Simulation summary

* PbGe in F-43m, +0.8% uniaxial strain along [111]: PET-OMAD-S (machine-learned potential) energy relative to the unstrained cell 0.212 meV/atom, uniaxial stress, positive in tension 0.290 GPa
* Hf4SO7 in P1, +2% uniaxial deformation along [010], cell otherwise fixed: SevenNet-l3i5 (machine-learned potential) energy relative to the unstrained cell 3.740 meV/atom, uniaxial stress, positive in tension 4.823 GPa
* tantalum palladium selenide Ta2PdSe6, free-standing 2D crystal, uniaxial strain of +1.6% in the sheet plane, transverse to the shortest primitive vector: MACE-MPA-0 (machine-learned potential) energy relative to the unstrained cell 2.189 meV/atom, uniaxial stress, positive in tension 1.201 N/m
* Mo3ReS8 in Pmm2, +3% uniaxial strain along [100]: PBE+D3(BJ) energy relative to the unstrained cell 7.281 meV/atom, uniaxial stress, positive in tension 4.231 GPa
* TaNbO5 in Pm, -0.75% uniaxial strain along [100]: DFT (PBE) energy relative to the unstrained cell 0.636 meV/atom, uniaxial stress, positive in tension -1.723 GPa
* SiO2 in C2221, (100) biaxial strain, ε = -1.5%: DFT (PBEsol) energy relative to the unstrained cell 2.450 meV/atom, mean in-plane stress, positive in tension -1.272 GPa
* NaSbBr2Cl2 in Pm, (100) biaxial strain, ε = +1%: PBE+D3(BJ) energy relative to the unstrained cell 0.508 meV/atom, mean in-plane stress, positive in tension 0.313 GPa
* CsGeI2Br in Pmmm, (001) biaxial strain, ε = +1.6%: SevenNet-0 (machine-learned potential) energy relative to the unstrained cell 2.160 meV/atom, mean in-plane stress, positive in tension 0.520 GPa
* RhCo in P-6m2, -2% biaxial strain in the (0001) plane: PET-OMat-S (machine-learned potential) energy relative to the unstrained cell 10.43 meV/atom, mean in-plane stress, positive in tension -6.231 GPa
* GaIn3N3As in P3m1, [0001]–[11-20] shear strain: +4.5%: r2SCAN meta-GGA energy relative to the unstrained cell 3.649 meV/atom, shear stress 1.527 GPa
* Mg2PdAg intermetallic in P4/mmm, ε_biax = +3.6% in the (110) plane, all other strains zero: PET-OMat-S (machine-learned potential) energy relative to the unstrained cell 21.14 meV/atom, mean in-plane stress, positive in tension 4.926 GPa
* InAlO3 in R3c, -0.5% biaxial strain in the (10-10) plane: SevenNet-0 (machine-learned potential) energy relative to the unstrained cell 0.462 meV/atom, mean in-plane stress, positive in tension -1.401 GPa